## bare β-Ga2O3(010), reaction H2 → H* + H* (dissociative adsorption), 1.37 nm² cell
RPBE//r2SCAN+rVV10 results
remark: not checked against measurements
E_ads of the unreacted molecule (negative = bound): 0.03 eV
E_rxn at the most stable site found (product vs. separated reactants): -1.17 eV

## interfacial Co in the Mo(110)/N-TiN(111) coincidence interface (N-terminated TiN), solute coverage 1 atom per 0.98 nm², 14:13 coincidence cell, 0.8° rotation, TiN strained 0.2% and -2.7%
DFT (r2SCAN) results
remark: not checked against measurements; an idealized interface, with no sites tried inside the TiN; the fracture surfaces are metastable
solute free-surface segregation energy, TiN fracture surface vs bulk Mo substitutional site (negative if favourable): -1.48 eV

## reaction 3 Mo(N(CH3)2)4(g) + SiH3N(CH3)2(g) → Mo3Si(s) + 8 HN(CH3)2(g) + 5 CH3NCH2(g)
optB88-vdW//rev-vdW-DF2 results
remark: this method missed its lab check, putting depositions too far uphill
electronic energy of reaction: 1.01 eV
reaction free energy at 200 °C with each gas at 1 bar: -5.74 eV
reaction free energy at 300 °C with each gas at 1 bar: -7.11 eV
reaction free energy at 400 °C with each gas at 1 bar: -8.47 eV

## polar Pca2₁ HfO₂ with cation-site fractions of 3.12% Sc and 3.12% P, σ = 0, Hf₃₀ScPO₆₄ SQS (one configuration), monodomain, direction 1 = longest axis, direction 3 = +P defined from the fluorite structure
r2SCAN+rVV10 results
remark: not checked against measurements
elastic modulus C44: 91 GPa
elastic modulus C55: 86 GPa
elastic modulus C66: 125 GPa

## an α-In2Se3-type monolayer of AlInSeTe2 (Te-Al-Se-In-Te from the bottom), the polar form is the one with its fourfold metal below, in the reversed form with its fourfold metal above, on the polar form's lattice
HSE06 on r2SCAN+rVV10 geometries results
remark: not checked against measurements
ΔE_tot w.r.t. the polar polymorph: 219.80 meV per 5-atom cell
electrostatic potential offset of the upper vacuum from the lower vacuum: 1.356 V

## IrO₂ (space group P4₂/mnm, tetragonal), carbon interstitial migration, equilibrium configuration C replacing O (host O ejected), highest transition state for diffusion in 3D, 3-fold O coordination
DFT (r2SCAN) results
nearest C–O separation: 1.36 Å
separation of the carbon atom from the closest ideal C-neighboring oxygen lattice site: 1.67 Å
jump length λ of the carbon atom: 0.72 Å

## monoclinic ZrO2 (space group P21/c), Ni on Zr's site, charge 0, spin 1, about C1 symmetry, nucleus: Ni with 6 O at 1.86 to 2.18 Å, part of the defect and with the most spin
PBEsol on HSE06 geometries results
remark: not checked against measurements; a lower, rearranged state exists; not a gapped ground state in this method
⁶¹Ni quadrupole coupling constant: -22.1 MHz

## slab model of the tetragonal HfO₂ (100) surface (P42/nmc, free-standing, 8 cation layers), indexing cell: 3.6 × 3.6 × 5.2 Å, surface substitution: O → 2 F, count on each face: 1 per 37 Å² cell
one-shot HSE06 on r2SCAN+rVV10 orbitals and geometries results
remark: not checked against measurements; it may have no barrier to the lower form; only metastable; the k-mesh can miss a band edge
electron affinity (EA) based on the bulk conduction band edge, averaged over the top and bottom surfaces: 2.75 eV

## bare AlN(10-10), ordered monolayer of the phosphonic acid C4H11O3P (R-PO(OH)2 → RPO3H* + H*, R = butyl, H* on a surface anion), 4.32 molecules per nm², 2 per cell
BEEF-vdW on rev-vdW-DF2 geometries results
remark: not checked against measurements; protons moved, so the layer isn't quite the equation's product; the molecules pull a cation off the surface, and may etch it
per-molecule reaction energy ΔEr (from the uncoated surface and gaseous reactant, ΔEr < 0 favorable): -5.50 eV

## H interstitial in an amorphous In-Ti mixed oxide (In:Ti = 5:1 by moles of metal), averaged across sites
HISS results
remark: a learned potential made the glass; not checked against measurements
Em,min for one proton hop to another O, q = +1: 0.86 eV

## OH/H-terminated Ge(100)-(2×1) (one of each per dimer, all OH on the same side of the dimer row), F atom (bonded to Ge of the surface; accepting an H bond from O) of reacted XeF2 (split into Xe (with no bond to the surface) and 2 × F (on Ge)), adsorbed at a surface density of 0.78 × 10¹⁴ per cm²
r2SCAN on r2SCAN+rVV10 geometries results
remark: other products may be lower
ground-state Bader charge of F: -0.78 e
final-state Bader charge of F, including the core-hole charge: -0.04 e
number of electrons gained by the adsorbate on core-hole formation from Bader analysis, which overestimates the charge transfer: 0.25

## SiMe3Cl adsorbed on fluorinated bixbyite Y2O3(111), with 9.3 F per nm², coverage 0.52 per nm², reacted: split into SiC3H9 (on O) and Cl (on Y), 1 Si-Cl bond opened
ωB97M-V//r2SCAN+rVV10 results
remark: not checked against measurements; one of several forms of this termination; other products may be lower
adsorption energy with surface reaction, referenced to the gas-phase molecule (exothermic negative): -2.03 eV

## layered hexagonal (held flat) Al0.75Sc0.25N with Mg on 4.17% of the cation sites and Zr on 4.17% of the cation sites, stress-free, one quasi-random Al32Sc12Zr2Mg2N48 cell
r2SCAN+rVV10 results
volume per cation: 21.80 Å3
lattice parameter ratio c/a: 1.252

## the reaction AlH3(N(CH3)3)* → AlH3* + N(CH3)3* on Al/Ni-terminated NiAl(110) precovered with 3.0 Me-amd per nm², 1.64 nm² cell, Me-amd: N,N'-dimethylacetamidinate
harmonic transition-state theory on RPBE//rev-vdW-DF2 results
remark: getting through the layer probably has a higher barrier; may be too fast, as any rise to the separated fragments isn't counted
base-10 logarithm of the reaction probability per incident gas molecule at 300 °C, if not blocked by the layer: -30.5

## chlorine segregated at the Cu(111)∥N-terminated wz-AlN(000-1) coincidence interface, solute coverage 1 atom per 0.72 nm², 13:9 coincidence cell, 13.9° rotation, AlN strained -2.2% and -2.2%
DFT (PBEsol) results
remark: the same calculation in r2SCAN missed its lab check; an idealized interface, with no sites tried inside the AlN; the cell's two interfaces act on each other across the thin layer; it's nearly two separate defects in one place; may depend strongly on the coverage; the conductor would break within itself first; the fracture surfaces are metastable; includes a transfer of charge that parted faces wouldn't have
change in ideal work of separation per segregant atom, Rice-Wang thermodynamic model, segregant on the AlN fracture surface (negative if embrittling): -1.57 eV

## rutile SnO2 (space group P42/mnm), N on O's site
DFT (r2SCAN) results
remark: this charge state isn't settled
on-site magnetic moment of N in the 0 charge state, integrated over the PAW sphere: 0.61 μ_B

## Co substituting for Al at the Σ5 (310)[001] symmetric tilt grain boundary in IrAl with the CsCl structure, area per solute atom of 0.85 nm²
DFT (r2SCAN) results
remark: not checked against measurements
ΔW_sep per solute atom (Rice-Wang), solute at the most stable site of either fracture surface, negative for embrittlement: 0.57 eV
change in work of separation per area, solute in the most favourable surface site on either side of the fracture: 0.11 J/m²
E_seg^FS (substitutional in bulk IrAl → lowest-energy site on either fracture surface, negative = bound): 0.49 eV

## wurtzite GaN (space group P63mc), Mg on Ga's site next to a vacancy of Ga, net spin 2 μB at charge -2 and 1 μB at charge -3
DFT (r2SCAN) results
remark: the pair isn't bound at some charges; such values missed their lab check
emission bandwidth at 0 K for hole capture by a center of charge -3: 0.30 eV

## Al₃Ru₂ (space group I4/mmm, tetragonal), Ir_Al center, most favorable crystallographically distinct site
DFT (r2SCAN) results
remark: not checked against measurements
Ir impurity formation energy, referenced to bulk Ir and bulk Al: 2.10 eV

## initially clean (1-102) facet of α-phase Al₂O₃ with HBr adsorbed to a surface density of 4.1 × 10¹⁴ molecules/cm², cell area 1.22 nm²
r2SCAN+rVV10 results
remark: from a provisional projection
pre-modification mean ICOHP of the back bonds to Al that survive, at surface O that becomes bonded to 1 added H: -5.51 eV
mean ICOHP of the intact O–Al back bonds after modification, for surface O bonded to 1 added H: -4.11 eV

## Mo (space group Im-3m, cubic), cleavage fracture on a (100) plane decorated with Li_Mo substitutional defects, 2.52 Li atoms/nm² (1 per 4 primitive surface cells), charge-neutral supercell, cleaved between atomic layers 1.58 Å apart
r2SCAN+rVV10 on r2SCAN geometries results
remark: not checked against measurements; r2SCAN probably overstates the clean faces' magnetism
ideal work of separation to form two relaxed surfaces: 6.40 J/m²

## non-crystalline SiO₂ layer over a non-crystalline InGaZnO₄ underlayer, Ga atom (bonded to 4 O at 1.83 to 1.90 Å; 2.4 Å from the defect's centre; 6.0 Å into the amorphous InGaZnO4 from the other interface) at an O vacancy with added H (charge +3; 6.3 Å into the amorphous InGaZnO4 from the interface) in a stack
PBEsol ΔSCF on HSE06 geometries results
remark: atoms' shifts narrowly missed their lab check; one small model of the interface; includes a wider rearrangement of the stack; an unsure alignment; atoms move off their sites; the passivant doesn't stay bonded at the defect
EB − ⟨EB⟩ for Ga 2p (average taken inside the amorphous InGaZnO₄ without the defect): 0.56 eV
initial-state component of the Ga 2p binding-energy shift, referenced to the average peak position inside the pristine a-InGaZnO₄: 0.58 eV
core-hole screening part of the gallium 2p XPS peak shift from the mean position inside the defect-free amorphous InGaZnO₄ layer: -0.02 eV

## clean TiN(100) after replacing N with 3 Cl at 2.8 nm⁻², recoil ejection of TiCl4 from the surface, TiCl₄ with its shared ligands kicked outward normal to the surface, its Ti bonded to 1 surface N atoms and its Cl atoms making 4 bonds to surface Ti, Ti 0.48 Å under the uppermost atom, 0.71 nm², 0 K
r2SCAN molecular dynamics results
remark: not checked against measurements; the threshold for a recoil of one of its atoms alone could be quite different
threshold energy for recoil ejection: 8.24 eV
threshold recoil energy as a multiple of the removal energy without relaxation: 1.11

## P_In near the interface of Al₂O₃ on InP(001) with In termination, 0.9 Å deep in InP, measured from interface 1 (upper cation-terminated (001) face of InP against Al₂O₃), 2 O + 2 P neighbours
HISS results
remark: one site in one model; a metastable level in HSE06; includes a wider rearrangement of the stack; a charge may be bound only by the small cell; the same calculation in HSE06 missed its lab check
(+1/0) charge transition level above the VBM of InP: 1.04 eV

## β-Si3N4(0001) with 6.0 Cl and 6.0 NH per nm², etch step (*N)2(*NH)SiCl + H2O(g) → (*N)(*NH)SiCl(OH) + *NH (H2O breaking the Si-N back bond (to *N)), 1.50 nm² cell
r2SCAN+rVV10 results
remark: this method missed its lab check on barriers
intrinsic activation barrier (referenced to the adsorbed reactants): 2.28 eV
transition-state energy relative to the separated reactants: 2.11 eV
reverse activation energy: 1.67 eV

## amorphous In-Ga-Zn oxide (In:Ga:Zn = 1:3:6), O atom (of a hydroxyl; neighbours Zn at 2.05 Å (which has 4 O), Zn at 2.06 Å (4 O), Zn at 2.09 Å (4 O); H at 1.005 Å; 1.0 Å from the defect) at interstitial H (charge +1; as a hydroxyl; nearest metals Zn at 2.3 Å, Zn at 2.4 Å, Zn at 2.8 Å, Zn at 2.9 Å and In at 2.9 Å)
LAK on r2SCAN geometries results
remark: such values missed their lab check; a learned potential made the glass
electric quadrupole coupling constant C_Q of the O-17 nucleus: 4.63 MHz
electric field gradient asymmetry parameter: 0.89

## single Sb adatom on H-terminated Si(111) (one H per surface Si atom)
transition-state theory on PBEsol results
remark: the same calculation in r2SCAN+rVV10 missed its lab check on barriers; it has partly or wholly broken a bond of the surface; the prefactor is assumed, and may be tenfold off
single-path hopping rate in the most favourable direction at 25 °C: 4.8e-08 s⁻¹
single-path hopping rate in the most favourable direction at 100 °C: 0.00066 s⁻¹
single-path hopping rate in the most favourable direction at 250 °C: 37 s⁻¹
single-path hopping rate in the most favourable direction at 400 °C: 17000 s⁻¹

## intermediate in the aqueous oxidation of the Ge-Ge bond of Ge(OH)F2-GeH3 (a cluster model of germanium) by HO2⁻, 3 further explicit waters, etchant at 1 mol/L, multistep oxidation; at this point: with the bond broken and nothing in its place
B3LYP-D4/C-PCM results
r(Ge–Ge_leaving): 5.669 Å

## gas-phase insertion reaction of SiF₂ with MoBr₄ giving Mo(SiBrF₂)Br₃
PW6B95-D3(BJ)//ωB97X-D3(BJ) results
remark: the same calculation in ωB97M-V missed its lab check on transition metals' reaction enthalpies
ΔrH(298 K): -133.0 kJ mol⁻¹

## near-interface O vacancy in Al₂O₃/GaN(0001), 4.8 Å into the amorphous Al2O3 from interface 1, the Ga face, (0001), of GaN against Al2O3, total charge +2, reaction: H in the O vacancy + H on a nearby anion → the vacancy + H2
DFT (r2SCAN) results
remark: one path at one site in one model; not checked against measurements
forward energy barrier: 1.01 eV
reverse activation energy: 0.23 eV
reaction energy, ΔE: 0.77 eV

## the aqueous cleavage of the Sc-O bond of ScF2(H2O)-OSc(OH)2(H2O) (a cluster model of Sc2O3) by HF, 3 further explicit waters, etchant at 1 mol/L, a path on which the metal first binds the new group
LC-ωPBE-D3(BJ)/SMD//B3LYP-D4 results
remark: this method missed its lab check; includes the metal's uptake of water; the metal may hold too few waters; forms with a further bridge, which can be much lower, were left out
Gibbs free energy of association of the separated reactants into the reactant complex at 25 °C: -89.3 kJ mol⁻¹
Gibbs energy of activation Δ‡G for TS1 measured from the isolated reactants (formation of the Sc-F bond, 25 °C): -69.5 kJ mol⁻¹
Gibbs energy at 25 °C of the second transition state, where the scandium–oxygen bond breaks, referenced to infinitely separated reactants: -80.3 kJ mol⁻¹
ΔG(separated reactants → product complex) at 25 °C: -97.7 kJ mol⁻¹

## reaction [Ga(H₂O)₆]³⁺ + C₇H₄O₃²⁻ ⇌ [Ga(C₇H₄O₃)(H₂O)₄]⁺ + 2 H₂O in aqueous solution, ligand, in any protonation state: salicylate
PBE0-D3(BJ)/SMD//B3LYP-D4 with no outer waters results
remark: the same calculation in ωB97M-V/SMD missed its lab check; the method's mean absolute error on like measurements is 10.0 log units
log K for binding at 25 °C: 34.7